Simulation summary

According to hybrid DFT (HSE06), substitutional Cl at the O site in amorphous InGaZnO4 quenched at 3 K/ps (at an O site originally bonded to Zn at 1.98 Å, In at 2.15 Å, In at 2.17 Å, In at 2.19 Å, Fermi level at the conduction band minimum, against ½Cl2 and ½O2) (remark: a learned potential made the glass; not checked against measurements; one site in one model; includes a lasting rearrangement of the glass) has a formation energy in charge state -1 of 3.99 eV. At the DD-PBE0 level, one added water molecule (whole or as two hydroxyls) in amorphous In-Ga oxide (In:Ga = 1:2) (mean over sites beside voids, Fermi level at the conduction band minimum, against water vapour) (remark: a learned potential made the glass; not checked against measurements, and a related check on crystals missed; without dispersion) shows a formation energy (charge 0, as two hydroxyls) of -0.81 eV and a formation energy (charge 0, as a whole molecule) of 0.00 eV. At the HISS level, (N2)_i in a-InZnO (In:Zn = 1:2) (at a site beside a void where it rests at charge 0 as an N2 molecule, with N bonded to no metal, and N bonded to no metal, Fermi level at the conduction band minimum, against N2 gas) (remark: a learned potential made the glass; not checked against measurements; without dispersion; one site in one model) shows a formation energy in charge state 0 of 1.00 eV. According to RPBE//rev-vdW-DF2, CH/HfN(100) with mixed Hf/N termination (remark: the same calculation in rev-vdW-DF2 missed its lab check; the program warned about an electronic state) has a formation energy ΔEf with respect to gaseous CH4 and H2 of 2.53 eV. According to optB88-vdW//rev-vdW-DF2, atomic Ru adsorbed on Ru/Si-terminated CsCl-type RuSi(110) (remark: the same calculation in rev-vdW-DF2 missed its lab check) has a formation energy relative to Ru(s) of 1.77 eV. At the r²SCAN+rVV10//rev-vdW-DF2 level, Ta(HN(CH3)2)(N(CH3)2)(NH) adsorbed on N-terminated ε-TaN(10-11) (remark: the same calculation in rev-vdW-DF2 missed its lab check) shows a formation energy relative to Ta(s), CH4(g), NH3(g) and H2(g) of -0.31 eV. According to optB88-vdW//rev-vdW-DF2, a CH3N(CH2)CH3 adsorbate on γ-phase TiAl(110) with Al termination (remark: the same calculation in rev-vdW-DF2 missed its lab check) has a formation energy relative to CH4(g), NH3(g) and H2(g) of 2.06 eV. According to r²SCAN+rVV10//rev-vdW-DF2, SiClN(C(CH3)(NCH(CH3)2))(CH(CH3)2) adsorbed on Ni-terminated δ-Ni2Si(100) (axes b < a < c) (remark: the same calculation in rev-vdW-DF2 missed its lab check) has a formation energy w.r.t. CH4(g), NH3(g), SiH4(g), HCl(g) and H2(g) of 3.58 eV. At the r²SCAN+rVV10//rev-vdW-DF2 level, Ru(0001) with adsorbed CH3CHNHCH3 (remark: the same calculation in rev-vdW-DF2 missed its lab check) shows a formation energy relative to CH4(g), NH3(g) and H2(g) of 1.41 eV. According to DFT (r2SCAN), O-vacancy defect in an a-In-Ga-O film composition of In:Ga = 2:1 (atomic) (mean over sites, Fermi level at the conduction band minimum, against ½O2) (remark: a learned potential made the glass; not checked against measurements) has a formation energy in charge state +2 of 2.42 eV. According to HSE06 (relaxed in HSE06), an interstitial N2 molecule in amorphous In-Zn oxide (In:Zn = 1:3) (at a site beside a void where it rests at charge 0 as an N2 molecule, with N bonded to Zn at 2.23 Å, and N bonded to Zn at 2.38 Å, Fermi level at the conduction band minimum, against N2 gas) (remark: a learned potential made the glass; not checked against measurements; without dispersion; one site in one model) has a formation energy in charge state 0 of 2.86 eV. According to r²SCAN+rVV10//rev-vdW-DF2, CH3C(CH)NCCH3(ads) on CoSi2(111) with Si termination (remark: the same calculation in rev-vdW-DF2 missed its lab check) has a formation energy relative to CH4(g), NH3(g) and H2(g) of 5.38 eV. At the r²SCAN+rVV10//rev-vdW-DF2 level, Ir(211) with adsorbed CHCHCHC (remark: the same calculation in rev-vdW-DF2 missed its lab check) shows a formation energy ΔEf with respect to gaseous CH4 and H2 of 3.25 eV. According to optB88-vdW//rev-vdW-DF2, Ni(PF3)/NiSi(111) with mixed Ni/Si termination (remark: the same calculation in rev-vdW-DF2 missed its lab check) has a formation energy relative to Ni(s), HF(g), PH3(g) and H2(g) of -3.66 eV. At the rev-vdW-DF2 level, CH2CCHCC/RhAl(110) with mixed Al/Rh termination (remark: this method missed its lab check) shows a formation energy ΔEf with respect to gaseous CH4 and H2 of 7.05 eV. At the optB88-vdW//rev-vdW-DF2 level, CH3N(C)CH2CH2N(CH)CH3/CoAl(110) with mixed Al/Co termination (remark: the same calculation in rev-vdW-DF2 missed its lab check) shows a formation energy relative to CH4(g), NH3(g) and H2(g) of 5.22 eV. According to hybrid DFT (HSE06), an O vacancy in amorphous Ga-Zn oxide (Ga:Zn = 1:5) (mean over 11 sites with 4 Zn around the O site, Fermi level at the conduction band minimum, against ½O2) (remark: a learned potential made the glass; not checked against measurements) has a formation energy in charge state +2 of 4.12 eV. According to rev-vdW-DF2, CH2NCH2/TiN(100) with mixed N/Ti termination (remark: this method missed its lab check) has a formation energy relative to CH4(g), NH3(g) and H2(g) of 2.65 eV. According to r²SCAN+rVV10//rev-vdW-DF2, CHOH adsorbate on PtSi(011) with Si termination, indexed with axes b < a < c (remark: the same calculation in rev-vdW-DF2 missed its lab check) has a formation energy relative to CH4(g), H2O(g) and H2(g) of 1.60 eV. At the RPBE//rev-vdW-DF2 level, Zn(Me-amd) adsorbed on Ni(111) (Me-amd: N,N'-dimethylacetamidinate) (remark: the same calculation in rev-vdW-DF2 missed its lab check; some starts fell apart, so it may be short-lived) shows a formation energy relative to Zn(s), CH4(g), NH3(g) and H2(g) of 5.09 eV. At the HSE06 (relaxed in HSE06) level, F_i in a-In-Ga-Zn-O (In:Ga:Zn = 2:3:1) (at a site where it rests at charge -1 as a fluoride ion, with F bonded to Ga at 2.08 Å, In at 2.12 Å, Fermi level at the conduction band minimum, against ½F2) (remark: a learned potential made the glass; not checked against measurements; one site in one model) shows a formation energy in charge state -1 of -3.50 eV. According to DD-PBE0, interstitial O in amorphous In-Zn oxide (In:Zn = 1:1) (mean over sites, Fermi level at the conduction band minimum, against ½O2) (remark: a learned potential made the glass; not checked against measurements, and a related check on crystals missed) has a formation energy in charge state 0 of 0.82 eV and a formation energy in charge state -2 of -0.89 eV. At the r²SCAN+rVV10//rev-vdW-DF2 level, Mo(110) with adsorbed CHC (remark: the same calculation in rev-vdW-DF2 missed its lab check) shows a formation energy ΔEf with respect to gaseous CH4 and H2 of 1.18 eV. At the optB88-vdW//rev-vdW-DF2 level, CH2/CoSi(100) with mixed Co/Si termination (remark: the same calculation in rev-vdW-DF2 missed its lab check) shows a formation energy ΔEf with respect to gaseous CH4 and H2 of 0.83 eV. According to DD-PBE0, absorbed moisture (a single H2O, molecular or as two -OH groups) in amorphous indium-gallium-zinc oxide with a metal atom ratio of 5:1:6 (at a site beside a void where it rests at charge 0 as two hydroxyls, with O bonded to Zn at 2.06 Å, In at 2.23 Å, In at 2.42 Å, and O bonded to Zn at 1.93 Å, Zn at 1.98 Å, Zn at 2.13 Å, Fermi level at the conduction band minimum, against water vapour) (remark: a learned potential made the glass; not checked against measurements, and a related check on crystals missed; without dispersion; one site in one model) has a formation energy in charge state 0 of -1.51 eV. According to hybrid DFT (HSE06), Ga on Hf's site near the interface of amorphous HfO2 on amorphous InGaZn4O7 (3.8 Å into the amorphous HfO2 from interface 1, at a site bonded to 7 O, Fermi level at the VBM of amorphous InGaZn4O7, against α-Ga and hcp Hf) (remark: one site in one model; includes a wider rearrangement of the stack; not converged with the cell's size; a hybrid's energy for a metal is a doubtful reference; not checked against measurements) has a defect formation energy in charge state 0 of 7.37 eV. According to optB88-vdW//rev-vdW-DF2, Cp adsorbed on Si-terminated C54-TiSi2(111) (remark: the same calculation in rev-vdW-DF2 missed its lab check; the surface itself rearranges) has a formation energy ΔEf with respect to gaseous CH4 and H2 of 5.14 eV. According to DD-PBE0, substitutional Cl on the O site in amorphous Ga-Zn-O (Ga:Zn = 2:1) (at an O site originally bonded to Ga at 1.87 Å, Ga at 1.90 Å, Ga at 1.94 Å, Fermi level at the conduction band minimum, against ½Cl2 and ½O2) (remark: a learned potential made the glass; not checked against measurements; one site in one model) has a formation energy in charge state +1 of 3.54 eV and a formation energy in charge state -1 of 2.81 eV. According to HISS, O interstitial in amorphous In-Zn-O (In:Zn = 1:5) (at a site where it rests at charge 0 as a peroxide ion, with O bonded to Zn at 1.99 Å, Zn at 2.01 Å, Zn at 2.30 Å, and O bonded to Zn at 1.96 Å, Zn at 2.05 Å, Fermi level at the conduction band minimum, against ½O2) (remark: a learned potential made the glass; not checked against measurements, and a related check on crystals missed; a single hole may be bound too weakly; one site in one model) has a formation energy in charge state -1 of 0.58 eV. According to rev-vdW-DF2, W(110) with adsorbed WHCl5 (remark: this method missed its lab check; a pose with a barely broken bond is lower; some starts fell apart, so it may be short-lived) has an E_form (ref. W(s), HCl(g), H2(g)) of -5.84 eV. At the RPBE//rev-vdW-DF2 level, IrCl2/IrAl(110) with mixed Al/Ir termination (remark: the same calculation in rev-vdW-DF2 missed its lab check) shows an E_form (ref. Ir(s), HCl(g), H2(g)) of -0.20 eV. At the r²SCAN+rVV10//rev-vdW-DF2 level, Si2(ads) on TaSi2(10-12) with Si termination (remark: the same calculation in rev-vdW-DF2 missed its lab check; the surface itself rearranges) shows a formation energy ΔEf with respect to gaseous SiH4 and H2 of -0.91 eV.